Calculated properties

Crystal & System & Functional & Remark & Absolute IR intensity A per cell (E-field perpendicular to the surface) [km/mol] \\
\hline
α-cristobalite SiO2(101) slab bearing 4.9 single silanols (≡Si-OH) per square nanometer of surface & band of the antisymmetric C-H stretch of CH3 bonded to Si (6 modes per cell) at the reacting site before the step O-SiMe3* + MoO2Cl2 → O-MoO2Cl* + SiMe3Cl (earlier: SiMe3(NMe2) binds at O-H and loses NMe2 as HNMe2), 1.6 nm² supercell & r2SCAN+rVV10 & not checked against measurements & 17 \\